amorphous InGaZnO4 of low density (5.24 g/cm³), Ga atom (neighbours O at 1.80, 1.80, 1.81 and 1.97 Å; nearest metal In at 3.00 Å; 2.84 Å from the defect) at an O vacancy (charge +2; the missing O was bonded to 1 In and 2 Ga; nearest metals Ga at 2.0 Å, In at 2.6 Å, Zn at 2.8 Å, Ga at 2.8 Å and Ga at 3.2 Å) by HSE06 on r2SCAN geometries (remark: such values missed their lab check; a learned potential made the glass; includes a lasting rearrangement of the glass) → ⁷¹Ga quadrupole coupling constant (C_Q) 32.0 MHz, quadrupolar asymmetry parameter η_Q 0.18